DFT results

compound	symmetry	system	method	remark	result	measured
Mg3VO4	Pm-3m	neutral V-on-Mg antisite, 32-atom cell	DFT (PBEsol)	-	net spin magnetic moment per cell 3 μ_B; maximum atom-resolved spin moment 2.423 μ_B	-
Ca3Ag2Ge4	C2/m, no. 12	(0 1 0) surface plane, d_slab = 4.4 Å	DFT-LDA	doubtful: it includes the strain energy of another functional's geometry	γ_surf 1.06 J m⁻²	-
NiSi	Pmmn, no. 59	(0 0 1) surface plane, d_slab = 9.4 Å	r2SCAN+rVV10	-	work function φ 4.66 eV	NiSi (Pnma): work function = 4.84 eV
CaZnSn	P63mc	Sb substituting for Sn, 1 in 8	r2SCAN+SOC	-	average DOS within approximately ±0.4 eV of the Fermi level 0.237 states/eV per atom	-
Hf2ZrSnS8	Pm, no. 6	2D slab, thickness of 2 layers	r2SCAN+D3(BJ)	-	me* 0.34 m₀	-
Ca2Au2Cu	Immm, no. 71	-	MACE-MPA-0 (machine-learned potential)	without LO-TO splitting	ω_max(Γ) 181 cm⁻¹	-
Ga6As5Sb	P3m1, no. 156	Ge on the Sb site, substitution level 1/4	PBEsol+D3(BJ)	doubtful: the moment doesn't fit the electron count, so bands are partly filled on this k-mesh	net spin magnetic moment per cell 0.548 μ_B; maximum atom-resolved spin moment 0.091 μ_B	-
SrCuBi	R3m, no. 160	(11-20) surface plane, d_slab = 9.1 Å	r2SCAN+SOC	-	electron affinity (EA) 3.13 eV	-
LaRuPdSi2	I-4m2, no. 119	(1 0 0) surface plane, d_slab = 10.3 Å	r2SCAN+SOC	-	theoretical E_gap 0.00 eV	-
L12 Fe3Pt	-	(3 1 1) surface plane, d_slab = 6.6 Å	DFT-LDA	-	average DOS within approximately ±0.2 eV of the Fermi level 1.204 states/eV per atom; spin polarisation near the Fermi level -67.97 %; maximum atom-resolved spin moment 2.875 μ_B	-
Ti3VC2Sb2	P3m1	(11-20) surface, 6.4 Å film	DFT (PBEsol)	-	work function φ 4.06 eV	-
HfTiTe4	P2/m, no. 10	2D slab, thickness of 2 layers	r2SCAN meta-GGA	-	theoretical E_gap 0.00 eV	-
CmCl3	P63/m	-	HSE06 hybrid DFT	-	volume 25.2 Å^3/atom	-
CsK2AsO4	I-42m, no. 121	-	r2SCAN meta-GGA	doubtful	direction-averaged hole mass mh (harmonic mean) 3.635 m₀	-
BaZn3Al4	P4/mmm, no. 123	Ge on the Al site, substitution level 1/16	HSE06 hybrid DFT	-	average DOS within approximately ±0.4 eV of the Fermi level 0.283 states/eV per atom	-
LaCuIn	P31m, no. 157	Pb on the In site, substitution level 1/9	r2SCAN+SOC	-	substitutional energy 0.10 eV	-
CsGdTe4	P4/nbm, no. 125	(1 0 0) surface plane, d_slab = 13.5 Å	HISS	-	E_vac − E_VBM 4.93 eV	-
La4PtSeS2	P2/m	P substituting for Se, 1 in 4	HSE06 hybrid DFT	-	substitutional energy 0.86 eV	-
UPt3	P63/mmc	(0001) surface, 7.4 Å film	HSE06 hybrid DFT	-	theoretical E_gap 0.00 eV	bulk UPt3 (P63/mmc): band gap = 0 eV (a metal, no gap)
BaNiO3	P6_3mc, no. 186	Ag on the Ni site, substitution level 1/6	DFT (PBEsol)	-	net spin magnetic moment per cell 1 μ_B; maximum atom-resolved spin moment 0.307 μ_B	-
Zr4SnSe10	C2/m, no. 12	-	rVV10	-	ΔEf -1.09 eV/atom	-
WSnS4	Pmmn, no. 59	2D slab, thickness of 3 layers	HSE06 hybrid DFT	-	average DOS within approximately ±0.2 eV of the Fermi level 0.183 states/eV per atom	-
famatinite Cu3SbS4	I-42m, no. 121	Zr on the Sb site, substitution level 1/4	DFT (PBEsol)	-	substitutional energy -3.41 eV	-
Cs2KMoCl6	Fm-3m, no. 225	-	optPBE-vdW	-	direction-averaged hole mass mh (harmonic mean) 3.420 m₀; maximum atom-resolved spin moment 2.438 μ_B	-